DFT results

crystal  space group  case  theory  remark  result
elementary step CH2C(O)CHC(O)O* + * → CH2C(CH)O* + CO2* on Cu(111)  -  -  harmonic transition-state theory on optB88-vdW//rev-vdW-DF2  the same calculation in rev-vdW-DF2 missed its lab check on barriers  log10 of the forward rate constant in s⁻¹ (200 °C) 3.4; log10 of the forward rate constant in s⁻¹ (300 °C) 5.3; log10 of the forward rate constant in s⁻¹ (400 °C) 6.7; log10 of the backward rate constant in s⁻¹ (300 °C, per site at unit coverages) 8.2
gaseous HfCl4(AsH3)  -  name: (arsine)tetrachlorohafnium  ωB97M-V//ωB97X-D3(BJ)  -  change in the cation's energy on relaxing from the neutral's geometry -0.89 eV; change in the anion's energy on relaxing from the neutral's geometry -0.44 eV
SiClI3* → SiClI2* + I* on the Si-terminated TaSi2(10-12) surface  -  -  harmonic transition-state theory on rev-vdW-DF2  this method missed its lab check on barriers; the surface itself rearranges  log10 of the backward rate constant in s⁻¹ (300 °C, per site at unit coverages) -3.1
Al(CH3)3 adsorbed on Al/Ni-terminated NiAl(110) precovered with 1.2 acac per nm²  -  1.64 nm² cell, acac: acetylacetonate  r2SCAN+rVV10//rev-vdW-DF2  the same calculation in rev-vdW-DF2 missed its lab check on clean surfaces  adsorption energy (negative if bound) -1.17 eV
gas-phase dissociative ionization e⁻ + Si(CH2Ph)F3 → SiF3⁺ + CH2Ph + 2 e⁻  -  -  ωB97M-V//ωB97X-D3(BJ)  not checked against measurements  thermochemical threshold energy at 0 K 12.84 eV
tetragonal (P42/nmc) Hf0.5Zr0.5O2 with Sc on 6.25% of the cation sites, compensating vacancies on 1.56% of the O sites and uncompensated vacancies on 1.56% of the O sites  -  stress-free, one quasi-random Hf15Zr15Sc2O62 cell  GGA-PBEsol  the same calculation in r2SCAN+rVV10 missed its lab check; the tetragonal cell is distorted, and is tetragonal only on average; linear only in small fields  mean static permittivity (at fixed strain) 44.3; lowest principal static permittivity (at fixed strain) 21.2; middle principal static permittivity (at fixed strain) 48.2; highest principal static permittivity (at fixed strain) 63.4
4H-carborundum  -  defect pair of a Si monovacancy and interstitial F, 4H polytype, charge -2, spin 1/2, on the quasi-cubic site of Si, about Cs symmetry, nucleus: C with 4 Si at 1.87 to 1.90 Å, 2.94 Å from the atom with the most spin, mean of 2 alike  HSE  -  principal ¹³C hyperfine value (smallest in size) 4.19 MHz; principal ¹³C hyperfine value (middle in size) 4.36 MHz; principal ¹³C hyperfine value (largest in size) 8.83 MHz; core-polarization part of the isotropic ¹³C hyperfine coupling -1.05 MHz
Hf2CuSb3  P-4m2  r2SCAN structure  r2SCAN + Boltzmann transport with a constant mean free path  not checked against measurements  transverse orbital magnetoresistance Δρ/ρ (averaged over three axes, with field times mean free path at 100 T nm) 1.3 %; transverse orbital magnetoresistance Δρ/ρ (averaged over three axes, with field times mean free path at 1000 T nm) 49 %; longitudinal orbital magnetoresistance Δρ/ρ (averaged over three axes, with field times mean free path at 100 T nm) 0.46 %; longitudinal orbital magnetoresistance Δρ/ρ (averaged over three axes, with field times mean free path at 1000 T nm) 6.9 %
diamond (carbon)  -  Ag substitutional  r2SCAN with HSE06 band edges  -  highest stable charge 2 e; lowest stable charge -2 e
amorphous ternary oxide containing indium and zinc in a mole ratio of 1 to 3  -  O atom (of a hydroxyl; neighbours Zn at 1.93 Å (which has 4 O), Zn at 2.06 Å (3 O), In at 2.34 Å (6 O); H at 0.983 Å; 0.98 Å from the defect) at interstitial H (charge -1; as a hydroxyl; nearest metals Zn at 2.2 Å, Zn at 2.4 Å, Zn at 2.4 Å, In at 2.6 Å and Zn at 2.7 Å)  LAK on r2SCAN geometries  such values missed their lab check; a learned potential made the glass; it may ionize in a larger cell; metals trap two of the electrons, and in HSE06 such forms are almost never as stable as charge +1; includes a lasting rearrangement of the glass  quadrupole coupling C_Q of ¹⁷O -5.87 MHz; field-gradient asymmetry η 0.22
glassy InGaZnO4  -  O atom (neighbours Ga at 1.84 Å (which has 4 O), Zn at 1.95 Å (4 O), In at 2.12 Å (4 O); 3.2 Å from the defect) at an O vacancy (charge +1; the missing O was bonded to 1 In and 3 Zn; nearest metals Zn at 2.0 Å, In at 2.1 Å, Zn at 2.2 Å, Zn at 2.5 Å and Zn at 3.4 Å)  LAK on r2SCAN geometries  a learned potential made the glass; it may ionize in a larger cell; this form is never the stable one in HSE06  net s spin on the atom (in its PAW sphere) 0.006 electrons; net p spin on the atom (in its PAW sphere) 0.052 electrons
OH-terminated a-MoO3 (4.1 OH/nm²) as a model for molybdenum native oxide  -  reaction O-H* + HfCl4 → O-HfCl3* + HCl at a full inhibitor layer of (dimethylamino)trimethylsilane (bound by SiMe3(NMe2) + H* → SiC3H9* + C2H7N; 2.7 per nm²), less one molecule per cell,, 1.46 nm² cell  ωB97M-V//r2SCAN+rVV10  not checked against measurements; a surface atom is drawn up, over an unknown barrier; an unconfirmed saddle; one patch of a glass that a learned potential made  transition-state energy (relative to the separated reactants) -0.48 eV; activation barrier (from the adsorbed state) 0.76 eV; shift of the transition-state energy by the inhibitor (inhibited less uninhibited surface, each at its best site) -0.04 eV
the reaction Ta((CH3)3CNH)(NH)* → Ta((CH3)3CNH2)N* on N-terminated ε-TaN(10-11)  -  -  harmonic transition-state theory on rev-vdW-DF2  this method missed its lab check on barriers  log10 of the forward rate constant in s⁻¹ (200 °C) -4.0; log10 of the forward rate constant in s⁻¹ (300 °C) -1.0; log10 of the forward rate constant in s⁻¹ (400 °C) 1.1; log10 of the backward rate constant in s⁻¹ (300 °C) 3.3
L10 CuAu  P4/mmm  r2SCAN structure  r2SCAN + Boltzmann transport with a constant mean free path  not checked against measurements; the lattice has imaginary phonons at 295 K in one or more functionals  transverse orbital magnetoresistance Δρ/ρ (averaged over three axes, with field times mean free path at 100 T nm) 1.0 %; transverse orbital magnetoresistance Δρ/ρ (averaged over three axes, with field times mean free path at 1000 T nm) 21 %; longitudinal orbital magnetoresistance Δρ/ρ (averaged over three axes, with field times mean free path at 100 T nm) 0.11 %; longitudinal orbital magnetoresistance Δρ/ρ (averaged over three axes, with field times mean free path at 1000 T nm) 1.8 %
clean (111) surface of Pt  -  reaction SiMe3* → SiMe2* + Me* (further dissociation; following SiMe3(NMe2) → SiMe3* + NMe2*; the grafted Si is bonded to one Pt of the surface), 1.07 nm² cell  r2SCAN+rVV10  its electronic state is in doubt  zero-point correction to the activation barrier (from the start of the path) -0.04 eV
the reaction MoO2(CH3)Cl* → MoO2Cl* + CH3* on Mo(111)  -  -  rev-vdW-DF2  this method missed its lab check  activation barrier from the adsorbed reactant 0.04 eV
bare Co(0001)  -  reaction [C5H14NSi]* + Ru(EtCp)2 → EtCp* + [C5H14NSi]Ru(EtCp)* (Ru(EtCp)2 = bis(ethylcyclopentadienyl)ruthenium) at a full inhibitor layer of (dimethylamino)trimethylsilane (bound by SiMe3(NMe2) → SiC5H14N* + ½ H2; 2.0 per nm²), 1.47 nm² cell, gas at 10 Pa  transition-state theory on r2SCAN+rVV10  not checked against measurements; a structure isn't fully relaxed; from a constrained structure, not a true saddle; with estimated vibrations  log10 of the prefactor of the reaction from the adsorbed state in s⁻¹ (250 °C) 13.1; log10 of the rate constant of the reaction from the adsorbed state in s⁻¹ (250 °C) -16.5
P substituting for one Ti atom at a depth of 1.1 Å in Si/Ti-terminated Ti5Si3(0001)  -  P relaxes off the site  r2SCAN+rVV10 on rescaled rev-vdW-DF2 geometries  the same calculation in rev-vdW-DF2 missed its lab check on pure metals; the slab may have a lower magnetic state; not fully relaxed  substitution energy (P taken from gaseous PH3 minus 3/2 H2, Ti returned to solid Ti) 1.72 eV; segregation energy (from the like site 3.8 Å deep, negative if this site is favored) -0.35 eV
amorphous ternary oxide containing gallium and zinc in a mole ratio of 1 to 2  -  Ga atom (neighbours O at 1.79, 1.83, 1.92 and 1.93 Å; nearest metal Zn at 2.93 Å; 2.41 Å from the defect) at interstitial H (charge +1; as a hydroxyl; nearest metals Ga at 2.4 Å, Zn at 2.5 Å, Zn at 2.6 Å, Ga at 2.8 Å and Zn at 3.1 Å)  r2SCAN ΔSCF  not checked against measurements; a learned potential made the glass; without the cell's charged background, about 0.2 eV higher per unit of positive charge  core-level Ga 2p binding-energy shift (relative to its element's mean in the defect-free film) 0.42 eV
scandium trialuminide  Pm-3m  freestanding 2.36-nm-thick (111)-oriented thin film, 10 atomic layers, 300 K, current along [10-1]  RPBE on rescaled r2SCAN geometries  not checked against measurements  ballistic conductance per width (Fermi level shifted by -0.2 eV) 12.6 G₀/nm; ballistic conductance per width (Fermi level shifted by -0.1 eV) 11.8 G₀/nm; ballistic conductance per width (Fermi level shifted by +0.1 eV) 11.0 G₀/nm; ballistic conductance per width (Fermi level shifted by +0.2 eV) 10.4 G₀/nm
the gas-phase dissociation RuBr2(CO)4⁻ (in loosely held pieces) → RuBr2(CO)3⁻ + CO  -  -  ωB97M-V//ωB97X-D3(BJ)  not checked against measurements  dissociation energy at 0 K 0.11 eV
wurtzite cadmium(II) sulfide  -  Cd-site Mo  DD-RSH-CAM  -  distance from the Mo atom to its nearest neighbour, S (charge +2) 2.30 Å; displacement of the Mo atom from the lattice site (charge +2) 0.02 Å; distance from the Mo atom to its nearest neighbour, S (charge +1) 2.38 Å; displacement of the Mo atom from the lattice site (charge +1) 0.14 Å; distance from the Mo atom to its nearest neighbour, S (charge 0) 2.44 Å; displacement of the Mo atom from the lattice site (charge 0) 0.03 Å
Hf0.5Zr0.5O2 in the tetragonal P42/nmc structure with Dy replacing 18.8% of the cations, charge-balanced by vacancies on 4.69% of the O sites  -  stress-free, one quasi-random Hf13Zr13Dy6O61 cell  HSE  not checked against measurements; the tetragonal cell is distorted, and is tetragonal only on average; nearer to cubic than to tetragonal  shortest edge of the pseudocubic cell 5.138 Å; middle edge of the pseudocubic cell 5.147 Å; longest edge of the pseudocubic cell 5.148 Å
amorphous ternary oxide containing indium and gallium in a mole ratio of 1 to 1  -  O atom (bonded to 1 In and 2 Ga; to 1 In and 3 Ga without the defect; 2.02 Å from the defect) at an O vacancy (charge +2; the missing O was bonded to 1 In and 2 Ga; nearest metals Ga at 1.9 Å, In at 2.5 Å, Ga at 2.7 Å, In at 3.4 Å and Ga at 3.5 Å)  LAK on r2SCAN geometries  such values missed their lab check; a learned potential made the glass; includes a lasting rearrangement of the glass  quadrupole coupling C_Q of ¹⁷O 3.78 MHz